First-principles data

Formula	Symmetry	System	Functional	Remark	Maximum zone-center phonon frequency (no LO-TO splitting) [cm-1]
MgCd2WN4	I-42m	-	PET-MAD-S 1.6 (machine-learned potential)	without LO-TO splitting	846
HfCrNaTe4	Cm, monoclinic	-	SevenNet-0 (machine-learned potential)	without LO-TO splitting	197
Au5Mn	Cmmm, orthorhombic	-	MACE-MPA-0 (machine-learned potential)	without LO-TO splitting	149
β-tetrathiafulvalene (C6H4S4)	-	at 1.5 gigapascals	r2SCAN+D3(BJ)	without LO-TO splitting	3241
AuMgP	P63/mmc, hexagonal	-	PBEsol	without LO-TO splitting	250
XeC2O4F2	C2/m, monoclinic	at 0.5 gigapascals	rVV10	without LO-TO splitting	2281
Hf2CaSrO6	P4/mmm, tetragonal	-	SevenNet-0 (machine-learned potential)	without LO-TO splitting	798
MoNb2TaC4	Cm, monoclinic	-	PBEsol	without LO-TO splitting	689
Sn2SrBa2O7	I4/mmm, tetragonal	-	SevenNet-l3i5 (machine-learned potential)	without LO-TO splitting	690
Mo2ZnMgAs4	P-3m1, trigonal	-	MACE-MPA-0 (machine-learned potential)	doubtful: it relaxed to a cell whose proportions differ from the given one's by over 8%; without LO-TO splitting	249
TaMoReSe6	Cm	-	SevenNet-0+D3(BJ) (machine-learned potential)	without LO-TO splitting	281
TiS	P63/mmc, hexagonal	-	HSE06	without LO-TO splitting	355
Co3PdNi2	P2/m	-	EAM (force field)	without LO-TO splitting	298
InAu2Co2Sb	P-6m2, hexagonal	-	SevenNet-l3i5 (machine-learned potential)	without LO-TO splitting	183
Fe6PtMn	P-6m2, hexagonal	-	MACE-MPA-0 (machine-learned potential)	without LO-TO splitting	223
Ga2Ni2Sr	Fddd, orthorhombic	-	MACE-MPA-0 (machine-learned potential)	without LO-TO splitting	231